compound, space group, case, functional, remark, substitution energy [eV]
MoCuO4-III, -, "H dopant on an O site (next to 1 Mo), substituted fraction x = 1/16", r2SCAN, not the ground state, 2.6
GaCuTa4, "I422, tetragonal", "Ni dopant on a Cu site, substituted fraction x = 1/4", r2SCAN, -, -0.6
Ga2PSb, "P1, triclinic", "Al dopant on a Ga site (site 4 of 6), substituted fraction x = 1/12", TM, doubtful: it includes the strain energy of another functional's geometry, -0.1
RhCo7, P-6m2, "Ir substituting for Co (site 1 of 3), 1 in 21", r²SCAN-L, doubtful: it includes the strain energy of another functional's geometry, 0.0
stannite HgCu2GeS4, "I-42m, tetragonal", "P dopant on a Ge site, substituted fraction x = 1/4", r2SCAN, -, 1.6
ZrAg5, P4/mmm, "Cu substituting for Ag (site 3 of 3), 1 in 20", HSE06, -, 0.2
CaB2H8, P42/m, "Mg substituting for Ca, 1 in 4", HSE06, -, 2.0
SnZnS2, -, "In substituting for Zn in a sheet, 1 in 8", r²SCAN+D3(BJ)-ATM, -, 1.0
Ir2Si, "Pnma, orthorhombic", "Ni dopant on a Si site, substituted fraction x = 1/8", LDA, doubtful: it includes the strain energy of another functional's geometry, 2.1
Nb5Si3, "Fmmm, orthorhombic", "In dopant on a Si site (site 3 of 3), substituted fraction x = 1/12", r2SCAN, -, 3.0
ZnPd2Pt5, "Pbam, orthorhombic", "Fe dopant on a Pd site, substituted fraction x = 1/8", LDA, doubtful: it includes the strain energy of another functional's geometry, -0.4
AgSbS2, "Pnma, orthorhombic", "P dopant on a Sb site, substituted fraction x = 1/8", HSE06, doubtful: it includes the strain energy of another functional's geometry, 0.4
MoNb7, "I4/mmm, tetragonal", "W dopant on a Mo site, substituted fraction x = 1/4", PET-OMAD-S (machine-learned potential), -, 0.2
Cu3Sn, P63/mmc, "Fe substituting for Sn, 1 in 6", HSE06, -, 0.8
Mo3TiS2Se6, "Cm, monoclinic", "As dopant on a S site (next to 3 Mo), substituted fraction x = 1/4", LDA, doubtful: it includes the strain energy of another functional's geometry, 2.1
D019 Co3W, -, "Sr dopant on a W site, substituted fraction x = 1/6", r2SCAN, doubtful: it includes the strain energy of another functional's geometry, 4.3
KTe3O6F, "R-3, rhombohedral", "Ba dopant on a K site, substituted fraction x = 1/4", r2SCAN, -, -0.8
BiInNa2I6, "R3, rhombohedral", "Si dopant on a Bi site, substituted fraction x = 1/4", vdW-DF-C09, doubtful: it includes the strain energy of another functional's geometry, 0.9
Ga3In5P4As4, "P3m1, trigonal", "Sn dopant on an In site (site 3 of 5), substituted fraction x = 1/15", PET-MAD-S 1.6 (machine-learned potential), -, 0.7
AuTa4SiC2, "P-6m2, hexagonal", "Cu dopant on an Au site, substituted fraction x = 1/4", HSE06, -, 0.8
Ag5Y2Mg, "I4/mmm, tetragonal", "La dopant on an Y site, substituted fraction x = 1/8", r2SCAN, -, 0.3
Fe2ScCP, "Cmcm, orthorhombic", "Ti dopant on a Sc site, substituted fraction x = 1/6", PBEsol, -, 0.9
delta-Al3Pd2, "P-3m1, trigonal", "Ta dopant on an Al site (6-fold site), substituted fraction x = 1/27", PET-OMat-S (machine-learned potential), -, 2.4
GaIn3Mg4Ba2, "C222, orthorhombic", "Zn dopant on an In site (4-fold site), substituted fraction x = 1/9", HSE06, -, 0.5